{"compound": "aqueous cleavage of the Si-O bond of Si(OH)F2-OH by HF2⁻ with NH4⁺", "system": "microsolvated by 3 additional H2O, c(preassociated etchant) = 1 mol/L, associative path", "method": "r2SCAN-D4/SMD//B3LYP-D4", "remark": "this method missed its lab check", "G(reactant complex) − G(separated reactants) at 25 °C [kJ/mol]": 2.5, "free energy of TS1 (Si–F formation with H transfer) relative to the isolated reactants at 25 °C [kJ/mol]": 22.8, "Gibbs free energy of the first intermediate (adduct) relative to the separated reactants at 25 °C [kJ/mol]": -14.2, "ΔG(IM2) relative to isolated reactants (adduct, T = 25 °C) [kJ/mol]": -2.2, "G(TS3, Si-O breaking) − ΣG(isolated reactants) at 25 °C [kJ/mol]": 21.3, "ΔG(separated reactants → product complex) at 25 °C [kJ/mol]": -23.6}
{"compound": "hexagonal AlTi2N", "space_group": "P63/mmc", "system": "vacancy-assisted Nb migration, substitutional on the Al site, paired with V_Al", "method": "r2SCAN meta-GGA", "remark": "not checked against measurements", "solute–vacancy binding energy (positive = attractive) [eV]": 0.04}
{"compound": "monolayer WSe2 capped with amorphous HfO2", "system": "O atom (bonded to 3 Hf at 1.99 to 2.17 Å; 0.2 Å from the defect's centre; 6.2 Å into the amorphous HfO2 from the interface) at an O vacancy (charge +2; 6.4 Å into the amorphous HfO2 from the interface) in a stack", "method": "PBEsol ΔSCF on HSE06+D3(BJ) geometries", "remark": "atoms' shifts narrowly missed their lab check; one small model of the interface; includes a wider rearrangement of the stack; an unsure alignment; atoms move off their sites; the defect has rebonded away from its first site", "oxygen 1s binding energy minus its average over the interior of the amorphous HfO2 lacking the defect [eV]": 0.63, "O 1s initial-state shift with respect to the average binding energy in the interior of the amorphous HfO2 without the defect [eV]": 0.57, "O 1s CLS, screening part (ref. mean line inside defect-free a-HfO2) [eV]": 0.06}
{"compound": "Ta(CH3O)4(NH2) adsorbed on N-terminated ε-TaN(10-11)", "method": "optB88-vdW//rev-vdW-DF2", "remark": "the same calculation in rev-vdW-DF2 missed its lab check; a bond is so stretched that an adsorbate may be little more than its pieces; some starts fell apart, so it may be short-lived", "reaction energy of formation from solid tantalum and the gases CH4, H2O, NH3 and H2 [eV]": -4.02}
{"compound": "wurtzite Al0.67Sc0.33N doped with 16.7% Y on the cation sites", "system": "(0001) epitaxial film, +2% biaxial strain, alloy modeled by one Al24Sc16Y8N48 SQS, polarization reversal of 48 formula units along the lowest path found without constraints", "method": "r2SCAN+rVV10", "V‡ per cation site [Å³]": 25.15, "c/a ratio at the transition state": 1.388, "calculated bandgap energy (at the transition state) [eV]": 2.19}
{"compound": "hydroxylated α-cristobalite SiO2(101) (4.9 OH/nm², as single silanols) with 4.9 HF/nm² added", "system": "recoil ejection of F from the surface, kick along the outward normal to the F atom, which has no covalent bonds to the surface and lies 1.97 Å below the highest atom, 1.63 nm² cell at 0 K", "method": "r2SCAN molecular dynamics", "remark": "not checked against measurements; it's an ion on the surface but leaves neutral, so this includes moving an electron; may be off, as the trajectory didn't conserve energy well; it passes close to another atom", "threshold recoil energy at which the F leaves as HF [eV]": 3.51}
{"compound": "gaseous PtHMe(cod)⁺", "system": "doublet, cation of: (1,5-cyclooctadiene)hydrido(methyl)platinum", "method": "ωB97X-D3(BJ)", "spin population on the CH₃ ligand from Hirshfeld analysis": 0.38, "Hirshfeld spin population on the 1,5-cyclooctadiene ligand": 0.19}
{"compound": "cubic copper (Cu)", "space_group": "Fm-3m", "system": "interstitial C paired with V substituting for Cu, cell with 108 lattice sites, defect–defect distance 4.06 Å, 1 bridging host atom, C 6-fold coordinated to Cu", "method": "r2SCAN meta-GGA", "relaxation volume difference ΔΩ_rel (pair minus sum of isolated defects) [Å³]": 0.0, "max. displacement of a matrix atom [angstrom]": 0.14, "V Bader charge [e]": 1.02, "shortest V-Cu interatomic distance [angstrom]": 2.53, "offset Δr(V) from the lattice site [angstrom]": 0.04, "C Bader charge [e]": -0.94}